First-principles data

formula & symmetry & case & method & result \\
\hline
Co3Ga3Ge & R-3m & - & optB88-vdW & density of states N(E) averaged over approximately E$_F$ ± 0.4 eV 0.642 states/eV per atom; spin polarization near E$_F$ -7.36 %; maximum local spin moment 0.309 μ_B \\
Ti$_5$Pd & Cmmm, orthorhombic & (100) facet, film thickness 6.6 Å & DFT (r2SCAN) & work function Φ 4.3 eV \\